We ran DFT (PBEsol) on Al2PAs [Pmc21] (+1% uniaxial strain along [100]) and found that its energy relative to the unstrained cell is 0.738 meV/atom and its uniaxial stress, positive in tension is 1.113 GPa.
When strontium aluminum niobate [I4/m] (-1.2% axial strain in the [110] direction) is calculated with DFT (PBEsol), the energy relative to the unstrained cell is 1.347 meV/atom and the uniaxial stress, positive in tension is -3.098 GPa.
When LaLuY2O6 [Pm] (+0.5% axial strain in the [100] direction) is calculated with PET-OMAD-S (machine-learned potential) (remark: doubtful: it relaxed to a cell whose proportions differ from the given one's by over 8%), the energy relative to the unstrained cell is 0.063 meV/atom and the uniaxial stress, positive in tension is 0.344 GPa.
When GaAlNP [R3m] ((0001) biaxial strain, ε = +1%) is calculated with BLYP+D3(BJ), the energy relative to the unstrained cell is 2.001 meV/atom and the mean in-plane stress, positive in tension is 1.958 GPa.
When Ga3AlP2Sb2 [R3m] (-1.2% axial strain in the [11-20] direction) is calculated with r2SCAN+rVV10, the energy relative to the unstrained cell is 0.939 meV/atom and the uniaxial stress, positive in tension is -1.133 GPa.
When rock-salt titanium nitride [Fm-3m] ((111) biaxial strain, ε = +1%) is calculated with PET-MAD-S 1.6 (machine-learned potential), the energy relative to the unstrained cell is 2.522 meV/atom and the mean in-plane stress, positive in tension is 4.218 GPa.
When Ge13C [I-4m2] ((001) biaxial strain, ε = +2%) is calculated with HSE06 hybrid DFT, the energy relative to the unstrained cell is 7.786 meV/atom and the mean in-plane stress, positive in tension is 2.861 GPa.
When HfTiN2S [I4mm] (+0.5% biaxial strain in the (001) plane) is calculated with DFT-LDA, the energy relative to the unstrained cell is 0.565 meV/atom and the mean in-plane stress, positive in tension is 1.047 GPa.
We ran SevenNet-0+D3(BJ) (machine-learned potential) on scheelite-type ScVO4 [I41/a] (+1.5% biaxial strain in the (001) plane) and found that its energy relative to the unstrained cell is 4.291 meV/atom and its mean in-plane stress, positive in tension is 4.171 GPa.
We ran r2SCAN+SOC on ordered MgS0.5Te0.5 [R3m] (sheared by +4.5% between the [1-100] and [0001] axes) and found that its energy relative to the unstrained cell is 2.349 meV/atom and its shear stress is 0.611 GPa.
We ran GFN1-xTB (tight binding) on wurtzite boron phosphide ((11-20) biaxial strain, ε = +1.5%) and found that its energy relative to the unstrained cell is 6.743 meV/atom and its mean in-plane stress, positive in tension is 5.862 GPa.
We ran GFN1-xTB (tight binding) on SnSi2 [Imma] (-2.25% biaxial strain in the (001) plane, other dimensions held) and found that its energy relative to the unstrained cell is 13.83 meV/atom and its mean in-plane stress, positive in tension is -4.149 GPa.
When ordered Ga0.5Al0.5N [Pmmn] ((100) biaxial strain, ε_∥ = -3%, ε_⊥ = 0) is calculated with DFT (PBEsol), the energy relative to the unstrained cell is 35.08 meV/atom and the mean in-plane stress, positive in tension is -22.47 GPa.
We ran PET-MAD-S 1.6 (machine-learned potential) on TiPtAl [P63/mmc] (uniaxially strained by +2.4% along [11-20], zero transverse strain) and found that its energy relative to the unstrained cell is 6.879 meV/atom and its uniaxial stress, positive in tension is 5.814 GPa.
When MoPt4 [I4/m] (+0.5% biaxial strain in the (001) plane) is calculated with MEAM (force field), the energy relative to the unstrained cell is 0.605 meV/atom and the mean in-plane stress, positive in tension is 1.275 GPa.
When AlB2N3 [Cm] (-2% axial strain in the [100] direction) is calculated with vdW-DF-cx, the energy relative to the unstrained cell is 2.587 meV/atom and the uniaxial stress, positive in tension is -4.902 GPa.